* monoclinic Bi2AsS2 (010) (space group C2/m, No. 12), 8.1 Å thick film: HISS (remark: doubtful: the gap is so narrow that the bands may be crossed or inverted) computed direct gap Eg,dir 0.079 eV
* Cu4Al (space group P213), Pb substituting for Al, 1 in 8: DFT-PBEsol density of states within about 0.4 eV of the Fermi energy 0.254 states/eV per atom